hybrid DFT (HSE06) predicts that Cr2Ti3NbN6 (space group P3m1) has a largest on-site spin moment of 2.574 μB. hybrid DFT (HSE06) predicts that the (001) surface of thallium nickelate (TlNiO3) (space group Pnma, orthorhombic) (slab thickness = 10.4 Å) has a largest on-site spin moment of 1.074 μB. DFT (r2SCAN) gives a neutral Cu vacancy in a sheet of Cu2CrS4 (28-atom cell) a largest on-site spin moment of 0.151 μB. DFT-PBEsol predicts that the (311) surface of L12 CrPt3 (slab thickness = 3.5 Å) (remark: doubtful: the result may have an error that comes from the set-up or the analysis) has a largest on-site spin moment of 3.071 μB. HSEsol predicts that Sn2Cr3Se8 (space group C2/m) has a largest on-site spin moment of 3.424 μB. r2SCAN+rVV10 predicts that the (11-20) surface of BaRuPtO6 (space group P312, trigonal) (slab thickness = 7.9 Å) has a largest on-site spin moment of 0.870 μB. DFT (r2SCAN) predicts that a (010) film of Cr2O3 (about 8 Å thick) (remark: not the ground state) has a largest on-site spin moment of 2.919 μB. r2SCAN+rVV10 gives the (100) surface of Cs2MnF2Cl4 (space group I4/mmm, tetragonal) (slab thickness = 10.3 Å) a largest on-site spin moment of 2.663 μB.